Simulation summary

| crystal | symmetry | functional | net magnetic moment μ [μ_B/atom] |
|---|---|---|---|
| CdBi3 | Im-3m, no. 229 | r2SCAN+rVV10 | 0.00 |
| ScTiN2 | I4_1/amd, no. 141 | DFT (PBEsol) | 0.00 |
| YP3N6 | Fdd2, no. 43 | HSE06 hybrid DFT | 0.00 |
| Ca3YCoHf5Ti5SnO28 | P1, no. 1 | r2SCAN+rVV10 | 0.00 |
| BaSr4Ti8Sn3O24 | Pmmm, no. 47 | r2SCAN meta-GGA | 0.00 |
| Ba8Mg3RuW4O24 | Pm-3m, no. 221 | r2SCAN+U | 0.00 |
| B2O3 | Pbcn | r2SCAN meta-GGA | 0.00 |
| CoAl5(BO3)6 | P-1 | r2SCAN meta-GGA | 0.00 |
| Cs2Pd3Te4 | Fmmm, no. 69 | HSE06 hybrid DFT | 0.00 |
| MnAg3 | I4/mmm, no. 139 | r2SCAN meta-GGA | 0.00 |
| NiBeSi | F-43m, no. 216 | r2SCAN meta-GGA | 0.00 |
| ZnC2 | P4_2/mnm, no. 136 | r2SCAN meta-GGA | 0.00 |
| BaScSi | P4/nmm, no. 129 | r2SCAN+rVV10 | 0.26 |
| NaInBi | P4/nmm, no. 129 | r2SCAN+rVV10 | 0.00 |
| Hf2Nb9Tc | C2/m | r2SCAN meta-GGA | 0.00 |
| BeAlAsSe | R3m, no. 160 | r2SCAN+rVV10 | 0.00 |